1. TmBi2O4I [#123], holes: r²SCAN + spin-orbit coupling Seebeck coefficient at 900 K (doping 1e+18 per cm³) 724 μV/K, Seebeck coefficient at 900 K (doping 1e+19 per cm³) 526 μV/K, Seebeck coefficient at 900 K (doping 1e+20 per cm³) 329 μV/K, Seebeck coefficient at 900 K (doping 1e+21 per cm³) 144 μV/K
2. Ba3Ti3O6(BO3)2 [P-62m], holes: r²SCAN + spin-orbit coupling (remark: The holes are so heavy that they may hop rather than move in bands, which the calculation assumes) Seebeck coefficient at 900 K (doping 1e+18 per cm³) 845 μV/K, Seebeck coefficient at 900 K (doping 1e+19 per cm³) 646 μV/K, Seebeck coefficient at 900 K (doping 1e+20 per cm³) 448 μV/K, Seebeck coefficient at 900 K (doping 1e+21 per cm³) 248 μV/K
3. SrGa2Se2S2 [#66], free carriers (electrons): r²SCAN + spin-orbit coupling Seebeck coefficient at 900 K (doping 1e+18 per cm³) -573 μV/K, Seebeck coefficient at 900 K (doping 1e+19 per cm³) -378 μV/K, Seebeck coefficient at 900 K (doping 1e+20 per cm³) -205 μV/K, Seebeck coefficient at 900 K (doping 1e+21 per cm³) -86 μV/K
4. Ag2SiSe3 [#36], free carriers (electrons): r²SCAN + spin-orbit coupling Seebeck coefficient at 900 K (doping 1e+18 per cm³) -411 μV/K, Seebeck coefficient at 900 K (doping 1e+19 per cm³) -227 μV/K, Seebeck coefficient at 900 K (doping 1e+20 per cm³) -89 μV/K
5. Ba2InO3F [#129], free carriers (electrons): r²SCAN + spin-orbit coupling Seebeck coefficient at 900 K (doping 1e+18 per cm³) -535 μV/K, Seebeck coefficient at 900 K (doping 1e+19 per cm³) -339 μV/K, Seebeck coefficient at 900 K (doping 1e+20 per cm³) -163 μV/K
6. CdZnSn2Sb4 [#82], free carriers (electrons): r²SCAN + spin-orbit coupling (remark: The undoped crystal's own electrons and holes change the coefficient by 10 μV/K or more up to 10¹⁸ per cm³ at 300 K, up to 10¹⁹ at 600 K and up to 10¹⁹ at 900 K, and the second set's often at heavier doping and lower temperature too. Those values hang on the gap, and on giving electrons and holes the same relaxation time. r2SCAN usually makes a gap too narrow) Seebeck coefficient at 900 K (doping 1e+18 per cm³) -93 μV/K, Seebeck coefficient at 900 K (doping 1e+19 per cm³) -138 μV/K, Seebeck coefficient at 900 K (doping 1e+20 per cm³) -170 μV/K
7. SrPtGe [P213], electrons: r²SCAN + spin-orbit coupling (remark: The undoped crystal's own electrons and holes change the coefficient by 10 μV/K or more up to 10²¹ per cm³ at 300 K, up to 10²¹ at 600 K and up to 10²¹ at 900 K, and the second set's often at heavier doping and lower temperature too. Those values, of which some even have their sign reversed, hang on the overlap, and on giving electrons and holes the same relaxation time. HSE06 gives these bands no gap) Seebeck coefficient at 900 K (doping 1e+18 per cm³) 21 μV/K, Seebeck coefficient at 900 K (doping 1e+19 per cm³) 21 μV/K, Seebeck coefficient at 900 K (doping 1e+20 per cm³) 21 μV/K, Seebeck coefficient at 900 K (doping 1e+21 per cm³) 20 μV/K
8. BaCaAs2 [#189], free carriers (electrons): r²SCAN + spin-orbit coupling (remark: The undoped crystal's own electrons and holes change the coefficient by 10 μV/K or more up to 10¹⁸ per cm³ at 300 K, up to 10¹⁹ at 600 K and up to 10²⁰ at 900 K, and the second set's often at heavier doping and lower temperature too. Those values hang on the gap, and on giving electrons and holes the same relaxation time. r2SCAN usually makes a gap too narrow. HSE06 gives these bands a gap of 0.46 eV) Seebeck coefficient at 900 K (doping 1e+18 per cm³) -172 μV/K, Seebeck coefficient at 900 K (doping 1e+19 per cm³) -183 μV/K, Seebeck coefficient at 900 K (doping 1e+20 per cm³) -206 μV/K, Seebeck coefficient at 900 K (doping 1e+21 per cm³) -53 μV/K
9. TlNbOBr4 [#5], holes: HSE06 + spin-orbit coupling Seebeck coefficient at 900 K (doping 1e+18 per cm³) 632 μV/K, Seebeck coefficient at 900 K (doping 1e+19 per cm³) 435 μV/K, Seebeck coefficient at 900 K (doping 1e+20 per cm³) 246 μV/K, Seebeck coefficient at 900 K (doping 1e+21 per cm³) 101 μV/K
10. CaLa2B10O19 [#5], free carriers (electrons): HSE06 + spin-orbit coupling (remark: The electrons are so heavy that they may hop rather than move in bands, which the calculation assumes) Seebeck coefficient at 900 K (doping 1e+18 per cm³) -829 μV/K, Seebeck coefficient at 900 K (doping 1e+19 per cm³) -631 μV/K, Seebeck coefficient at 900 K (doping 1e+20 per cm³) -432 μV/K, Seebeck coefficient at 900 K (doping 1e+21 per cm³) -233 μV/K
11. Ba2TaO3N [Cmcm], electrons: r²SCAN + spin-orbit coupling Seebeck coefficient at 900 K (doping 1e+18 per cm³) -575 μV/K, Seebeck coefficient at 900 K (doping 1e+19 per cm³) -377 μV/K, Seebeck coefficient at 900 K (doping 1e+20 per cm³) -181 μV/K
12. AgCuIn2Se4 [#82], holes: r²SCAN + spin-orbit coupling (remark: The undoped crystal's own electrons and holes change the coefficient by 10 μV/K or more up to 10¹⁸ per cm³ at 300 K, up to 10¹⁹ at 600 K and up to 10²⁰ at 900 K, and the second set's often at heavier doping and lower temperature too. Those values, of which some even have their sign reversed, hang on the gap, and on giving electrons and holes the same relaxation time. r2SCAN usually makes a gap too narrow. HSE06 gives these bands a gap of 0.77 eV) Seebeck coefficient at 900 K (doping 1e+18 per cm³) -81 μV/K, Seebeck coefficient at 900 K (doping 1e+19 per cm³) -22 μV/K, Seebeck coefficient at 900 K (doping 1e+20 per cm³) 273 μV/K, Seebeck coefficient at 900 K (doping 1e+21 per cm³) 160 μV/K
13. Ag2ZnSnS4 [#82], holes: HSE06 + spin-orbit coupling Seebeck coefficient at 900 K (doping 1e+18 per cm³) 726 μV/K, Seebeck coefficient at 900 K (doping 1e+19 per cm³) 528 μV/K, Seebeck coefficient at 900 K (doping 1e+20 per cm³) 335 μV/K, Seebeck coefficient at 900 K (doping 1e+21 per cm³) 162 μV/K
14. Li2Ta4O11 [#167], free carriers (electrons): r²SCAN + spin-orbit coupling Seebeck coefficient at 900 K (doping 1e+18 per cm³) -743 μV/K, Seebeck coefficient at 900 K (doping 1e+19 per cm³) -544 μV/K, Seebeck coefficient at 900 K (doping 1e+20 per cm³) -346 μV/K, Seebeck coefficient at 900 K (doping 1e+21 per cm³) -147 μV/K
15. Rb2Zn3S4 [#72], free carriers (electrons): r²SCAN + spin-orbit coupling Seebeck coefficient at 900 K (doping 1e+18 per cm³) -473 μV/K, Seebeck coefficient at 900 K (doping 1e+19 per cm³) -278 μV/K, Seebeck coefficient at 900 K (doping 1e+20 per cm³) -114 μV/K
16. SrHfTeO6 [#163], free carriers (electrons): r²SCAN + spin-orbit coupling Seebeck coefficient at 900 K (doping 1e+18 per cm³) -624 μV/K, Seebeck coefficient at 900 K (doping 1e+19 per cm³) -427 μV/K, Seebeck coefficient at 900 K (doping 1e+20 per cm³) -238 μV/K, Seebeck coefficient at 900 K (doping 1e+21 per cm³) -85 μV/K